Simulation summary

According to r2SCAN+rVV10, the band of the bend of OH bonded to Ru and Si (mixed with the rock of CH3 bonded to C; one mode per cell) at the reacting site after the step O-H* + Ru(EtCp)(dmpd) → O-Ru(dmpd)* + EtCpH (dmpd = 2,4-dimethylpentadienyl) on α-cristobalite SiO2(101) with a single-silanol density of 4.9 nm⁻² (supercell cross-section 1.6 nm²) (remark: the product may have lower forms) has a contribution of the assigned motion to the band of 49 %.

According to HSE, a Si vacancy near the interface of SiO2 on relaxed Si0.5Ge0.5(001) (4.9 Å into the Si0.5Ge0.5 from interface 2, at a site bonded to 2 Ge + 2 Si) (remark: one site in one model; one charge is only metastable; the defect moves or rebonds away from this site; a nearby site is lower; a lower state of another sort isn't counted; its rebonding leaves an atom further out short of a bond; this method missed its lab check) has an E(-1/-2) − E_V, with E_V of Si0.5Ge0.5 of -0.08 eV, an E_C − E_t (-1/-2, Si0.5Ge0.5) of 1.01 eV, a (-1/-2) charge transition level above the a-SiO2 VBM of 4.17 eV and a (-1/-2) charge transition level below the CBM of amorphous SiO2 of 3.30 eV.

At the HSE06-D3(BJ) on r2SCAN+rVV10 geometries level, an isolated CH4 molecule on free-standing 1L h-BN with an 16-atom pyrene-type pore whose 10 rim atoms are each bonded to one H (transition state for passage through the defect, whose two faces differ after relaxation, one taken as the upper) (remark: the top lies outside the opening, and another way may avoid it) shows a computed E_g at Γ (122-atom periodic sheet) of 5.78 eV.

At the ωB97M-V/SMD//B3LYP-D4 with 12 explicit outer waters level, the aqueous half-reaction [WO2F(OH)2(H2O)]⁻ + H⁺ + e⁻ ⇌ [WOF(OH)3]⁻ + H2O (remark: the method's mean absolute error on like measurements is 0.19 V) shows an E⁰ vs. standard hydrogen electrode of -0.55 V.

According to HSE06 (relaxed in HSE06), a-In-Y-O (In:Y = 5:1) containing an H_i defect (averaged over sites) (remark: a learned potential made the glass; probably too shallow; leaves out levels buried in the valence band, so may be too shallow) has an occupied Kohn–Sham level of H with respect to the conduction-band bottom at charge -1 of -1.96 eV.

At the r²SCAN level, a Zn atom (neighbours O at 1.94, 1.94 and 1.98 Å; H at 1.81 Å; nearest metal Zn at 2.73 Å; 1.81 Å from the defect) at an O vacancy holding one H (charge +1; as H on metal; the missing O was bonded to 4 Zn; nearest metals Zn at 1.9 Å, Zn at 1.9 Å, Zn at 2.0 Å, Zn at 2.5 Å and Zn at 3.5 Å) in amorphous oxide of In and Zn in the atomic ratio 1:2 (remark: not checked against measurements; a learned potential made the glass; without the cell's charged background, about 0.2 eV higher per unit of positive charge; with the core hole its sign may differ) shows an initial-state Zn 1s core-level shift (CLS) from the mean Zn binding energy in the defect-free film of 0.83 eV and a ΔE_B(Zn 1s, initial state) with respect to the same site in the defect-free cell of 0.91 eV.

At the PBEsol on r2SCAN+rVV10 geometries level, Sr-deficient perovskite SrZrO3 with 1 Sr-site vacancy and 2 Sr-site Nd per 8 f.u. (lowest in energy of the configurations tested, no applied stress, space group Pm, referred to pseudocubic axes a ≤ b ≤ c) (remark: this method missed its lab check) shows an a-axis high-frequency permittivity ε_∞ of 4.66, an optical dielectric constant along the b axis of 4.68 and an optical-frequency dielectric constant for E ∥ c of 4.77.

According to ωB97M-V/SMD//B3LYP-D4, the oxidation of the Ge-Ge bond in the Ge(OH)3-GeH3 cluster (a model for germanium) by H2O2 in the presence of NH3 in aqueous medium (microsolvated by 3 additional waters, 1 M etchant with its components preassociated, oxidation via a stepwise route) (remark: this method missed its lab check) has an E_el(reactant complex) − E_el(separated reactants) of -42.1 kJ mol⁻¹, a relative electronic energy of TS1 (Ge–O formation and H transfer, separated reactants set to zero) of -20.2 kJ mol⁻¹, an electronic energy ΔE of the addition intermediate referenced to the free reactants of -40.9 kJ mol⁻¹ and a relative electronic energy of the product complex (separated reactants set to zero) of -415.4 kJ mol⁻¹.